DFT results

Tersoff (force field) gives silica in P6₂22 (-2.4% (0001) biaxial strain) an energy relative to the unstrained cell of 5.298 meV/atom and a mean in-plane stress, positive in tension of -2.452 GPa.
Buckingham (force field) gives titanium dioxide in Pnma (+2% biaxial strain in (010), no Poisson relaxation) (remark: doubtful: it relaxed to a cell whose proportions differ from the given one's by over 8%) an energy relative to the unstrained cell of 9.393 meV/atom and a mean in-plane stress, positive in tension of 4.532 GPa.
DFT (PBE) gives HZO in P2₁ (-0.8% (100) biaxial strain) an energy relative to the unstrained cell of 2.048 meV/atom and a mean in-plane stress, positive in tension of -3.205 GPa.
PET-OMat-S (machine-learned potential) predicts that magnesium oxide (+1.6% biaxial strain in (111), no Poisson relaxation) has an energy relative to the unstrained cell of 5.845 meV/atom and a mean in-plane stress, positive in tension of 5.879 GPa.
SevenNet-0 (machine-learned potential) predicts that copper iron selenide in P-42m (+1.5% (001) biaxial strain) has an energy relative to the unstrained cell of 0.970 meV/atom and a mean in-plane stress, positive in tension of 0.492 GPa.
DFT (PBEsol) predicts that GeSe₂Sn in R-3m (+1.2% axial strain in the [11-20] direction) has an energy relative to the unstrained cell of 0.794 meV/atom and a uniaxial stress, positive in tension of 0.887 GPa.
EAM (force field) predicts that Cu₄Ni in R-3m ([1-100]–[0001] shear strain: +3.6%) has an energy relative to the unstrained cell of 2.140 meV/atom and a shear stress of 1.581 GPa.
DFT (PBE) gives FeNiO₆Ti₂ in R3 (+2% biaxial strain in (0001), no Poisson relaxation) (remark: doubtful) an energy relative to the unstrained cell of 16.46 meV/atom.
PET-MAD-S 1.6 (machine-learned potential) gives Ta4VCN4 in Cm (+3% uniaxial strain along [001], other dimensions held) an energy relative to the unstrained cell of 15.54 meV/atom and a uniaxial stress, positive in tension of 15.02 GPa.
MACE-MPA-0 (machine-learned potential) gives an isolated sheet of GaInS₂ (+3% in-plane uniaxial strain perpendicular to the shortest lattice vector) an energy relative to the unstrained cell of 4.606 meV/atom and a uniaxial stress, positive in tension of 1.552 N/m.
PET-MAD-S 1.6 (machine-learned potential) gives Hf₂N₇Nb₄Ti in Imm2 ([100]–[001] shear strain: +1.12%) an energy relative to the unstrained cell of 0.839 meV/atom and a shear stress of 2.190 GPa.
rev-vdW-DF2 gives a sheet of NaSbSeTe (+2.4% uniaxial strain along a shortest lattice vector, other dimensions held) an energy relative to the unstrained cell of 3.009 meV/atom and a uniaxial stress, positive in tension of 1.885 N/m.
MACE-MPA-0 (machine-learned potential) predicts that GaInO₆Y₂ in P-6m2 (-1% (0001) biaxial strain) has an energy relative to the unstrained cell of 1.688 meV/atom and a mean in-plane stress, positive in tension of -2.007 GPa.
DFT (PBEsol) gives NaInO2 in R-3m (-1% uniaxial strain along [11-20]) an energy relative to the unstrained cell of 0.820 meV/atom and a uniaxial stress, positive in tension of -1.951 GPa.
DFT (PBEsol) predicts that 4H-gold (+1.5% [0001] uniaxial strain, lateral dimensions fixed) (remark: doubtful) has an energy relative to the unstrained cell of 2.210 meV/atom.
MACE-MPA-0 (machine-learned potential) gives CoNi₃Si₈ in Pmmm (+3.6% axial strain in the [001] direction) an energy relative to the unstrained cell of 8.518 meV/atom and a uniaxial stress, positive in tension of 5.720 GPa.